{"formula": "Hf5Ge3", "sg": "P63/mcm", "xc": "r²SCAN", "plasma energy ħω_p [eV]": 3.1, "RMS Fermi speed [×10⁶ m/s]": 0.44, "ħω_ln [meV]": 14, "root-mean-square phonon energy ħω_2 weighted by electron–phonon coupling [meV]": 16, "λ⟨ω²⟩ [meV²]": 70, "energy below which phonons contribute 50% of the EPC constant λ [meV]": 13}
{"formula": "Hf2GaN", "sg": "P63/mmc", "xc": "PBEsol+SOC", "plasma energy ħω_p [eV]": 4.0, "RMS Fermi speed [×10⁶ m/s]": 0.54, "DOS at E_F summed over both spin channels [per eV per atom]": 0.31, "Eliashberg coupling constant λ": 0.35, "electron-phonon coupling parameter for transport": 0.37, "phonon energy at 50% of the integrated transport EPC strength λ_tr [meV]": 16}
{"formula": "TiGe", "sg": "Pnma, no. 62", "xc": "r²SCAN", "ω_p (E ∥ a) [eV]": 1.9, "ħω_p,b [eV]": 1.9, "c-axis plasma frequency [eV]": 2.0}
{"formula": "W₇Mo", "sg": "Im3̄m, no. 229", "xc": "r²SCAN", "plasma energy ħω_p [eV]": 7.4, "RMS Fermi speed [×10⁶ m/s]": 0.93, "DOS at E_F summed over both spin channels [per eV per atom]": 0.39, "Eliashberg coupling constant λ": 0.28, "electron-phonon coupling parameter for transport": 0.27, "phonon energy at 50% of the integrated transport EPC strength λ_tr [meV]": 20}
{"formula": "La₃Ta₂N₆", "sg": "I4/mmm, no. 139", "xc": "PBEsol+SOC", "plasma energy ħω_p [eV]": 2.7, "RMS Fermi speed [×10⁶ m/s]": 0.39, "DOS at E_F summed over both spin channels [per eV per atom]": 0.26, "Eliashberg coupling constant λ": 0.78, "electron-phonon coupling parameter for transport": 0.77, "phonon energy at 50% of the integrated transport EPC strength λ_tr [meV]": 17}
{"formula": "L21 Cu₂HfAl", "xc": "r²SCAN", "plasma energy ħω_p [eV]": 5.8, "RMS Fermi speed [×10⁶ m/s]": 0.82, "DOS at E_F summed over both spin channels [per eV per atom]": 0.29, "Eliashberg coupling constant λ": 0.33, "electron-phonon coupling parameter for transport": 0.38, "phonon energy at 50% of the integrated transport EPC strength λ_tr [meV]": 10}
{"formula": "InSb₂Te₄", "sg": "R3̄m, no. 166", "xc": "PBEsol+SOC", "plasma energy ħω_p [eV]": 3.9, "RMS Fermi speed [×10⁶ m/s]": 0.57, "DOS at E_F summed over both spin channels [per eV per atom]": 0.57, "Eliashberg coupling constant λ": 0.95, "electron-phonon coupling parameter for transport": 0.98, "phonon energy at 50% of the integrated transport EPC strength λ_tr [meV]": 9.7}
{"formula": "LaAuSb₂", "sg": "P4/nmm, no. 129", "xc": "PBEsol+SOC", "ω_p (E ∥ a) [eV]": 4.7, "c-axis plasma frequency [eV]": 1.9}
{"formula": "ZrTe₄", "sg": "P4/mcc, no. 124", "xc": "PBEsol+SOC", "plasma energy ħω_p [eV]": 2.2, "RMS Fermi speed [×10⁶ m/s]": 0.44, "DOS at E_F summed over both spin channels [per eV per atom]": 0.31, "Eliashberg coupling constant λ": 0.28, "electron-phonon coupling parameter for transport": 0.31, "phonon energy at 50% of the integrated transport EPC strength λ_tr [meV]": 12}
{"formula": "LaNi2P2", "sg": "I4/mmm", "xc": "r²SCAN", "ω_p (E ∥ a) [eV]": 4.3, "c-axis plasma frequency [eV]": 4.9}
{"formula": "ScTi₂N₃", "sg": "Immm, no. 71", "xc": "r²SCAN", "plasma energy ħω_p [eV]": 6.1, "RMS Fermi speed [×10⁶ m/s]": 0.65, "DOS at E_F summed over both spin channels [per eV per atom]": 0.34, "Eliashberg coupling constant λ": 0.55, "electron-phonon coupling parameter for transport": 0.73, "phonon energy at 50% of the integrated transport EPC strength λ_tr [meV]": 32}
{"formula": "PrCu₄Al₈", "sg": "I4/mmm, no. 139", "xc": "r²SCAN", "plasma energy ħω_p [eV]": 4.5, "RMS Fermi speed [×10⁶ m/s]": 0.71, "ħω_ln [meV]": 22, "root-mean-square phonon energy ħω_2 weighted by electron–phonon coupling [meV]": 27, "λ⟨ω²⟩ [meV²]": 180, "energy below which phonons contribute 50% of the EPC constant λ [meV]": 22}
{"formula": "LaAl", "sg": "Cmcm, no. 63", "xc": "r²SCAN", "ω_p (E ∥ a) [eV]": 1.9, "ħω_p,b [eV]": 2.5, "c-axis plasma frequency [eV]": 3.0}
{"formula": "Y₃Ni₂Ge₃", "sg": "Cmcm, no. 63", "xc": "r²SCAN", "ω_p (E ∥ a) [eV]": 3.2, "ħω_p,b [eV]": 2.5, "c-axis plasma frequency [eV]": 2.1}
{"formula": "LaGe5", "sg": "Immm", "xc": "r²SCAN", "plasma energy ħω_p [eV]": 6.2, "RMS Fermi speed [×10⁶ m/s]": 0.85, "DOS at E_F summed over both spin channels [per eV per atom]": 0.43, "Eliashberg coupling constant λ": 1.09, "electron-phonon coupling parameter for transport": 1.26, "phonon energy at 50% of the integrated transport EPC strength λ_tr [meV]": 9.0}
{"formula": "TbAl₂Ge₂", "sg": "P3̄m1, no. 164", "xc": "r²SCAN", "plasma energy ħω_p [eV]": 4.8, "RMS Fermi speed [×10⁶ m/s]": 0.80, "DOS at E_F summed over both spin channels [per eV per atom]": 0.28, "Eliashberg coupling constant λ": 0.32, "electron-phonon coupling parameter for transport": 0.36, "phonon energy at 50% of the integrated transport EPC strength λ_tr [meV]": 14}